α-quartz SiO2 (P3121) / PBEsol / lowest Γ-point phonon frequency excluding acoustic modes (imaginary reported as negative) 121.5 cm-1
bismuth antimonate (Cmmm) / PBE / lowest Γ-point phonon frequency excluding acoustic modes (imaginary reported as negative) 73.80 cm-1 / direction-averaged optical dielectric constant 6.442